Q: What does RPBE on r2SCAN geometries give for one impact of a neutral 25 eV F atom on bare Si(100)-p(2×2) surface with asymmetric dimers (perpendicular impact, aimed 1.79 Å laterally from a surface Si atom at the very top and 0.84 Å from a deeper Si atom 1.4 Å beneath the top, 0 K slab) (remark: not checked against measurements; not converged with the k-mesh; one trajectory, not a mean)?
A: The residual energy change of the relaxed slab with the F and everything it emitted, at rest, versus the pristine slab and the isolated projectile is -1.05 eV.